Within r2SCAN+rVV10, AgBr2 (space group P-3m1) is found to have an E_f of -0.26 eV per atom.
SrPd2Au3 (space group P6/mmm, hexagonal) was studied in DFT-r2SCAN, where its E_f equals -0.54 eV per atom.
Within DFT-PBE, Cs4BeAs2 (space group R-3m) is found to have an E_f of -0.40 eV per atom.
NaMo2O4 (space group P-1, triclinic) was studied in r2SCAN+rVV10, where its E_f equals -2.05 eV per atom.
Within DFT-r2SCAN, Ni5Be4P (space group P4/m) is found to have an E_f of -0.40 eV per atom.
Within DFT-PBE, La2NiAs2 (space group Ibam, orthorhombic) is found to have an E_f of -1.17 eV per atom.
strontium hydroxyfluoride (space group P-421m, tetragonal) was studied in r2SCAN+rVV10, where its E_f equals -2.86 eV per atom.
Within vdW-DF3-opt2, LiCdCl3 (space group R-3m) is found to have an E_f of -1.42 eV per atom.
Within DFT-r2SCAN, LiSrBiS (space group P4/nmm) (no spin) is found to have an E_f of -1.30 eV per atom.
Cd5Te3Se2 (space group R3m) was studied in rev-vdW-DF2, where its E_f equals -0.44 eV per atom.
Na2ZnSiS4 (space group Pc) was studied in HSEsol, where its E_f equals -1.07 eV per atom.
Within DFT-r2SCAN, Sr4FeRuO8 (space group P4/mmm, tetragonal) is found to have an E_f of -2.44 eV per atom.